Computed values

At the DFT (r2SCAN) level, Cd4Ti8N7 (R-3m, #166) shows a bulk modulus B_0 of 153 GPa. At the DFT (r2SCAN) level, Rb2BaCu4O8 (C2/m, #12) shows a bulk modulus B_0 of 51 GPa.